DFT results

Within HSE06 on r2SCAN geometries, an O atom (bonded to 2 In and 1 Ga at 1.97 to 2.16 Å) in a-InGaZnO4 (cooling rate 270 K/ps) (no defects, quench #5) (remark: such values missed their lab check; a learned potential made the glass) is found to have a ¹⁷O QCC (C_Q) of 3.46 MHz.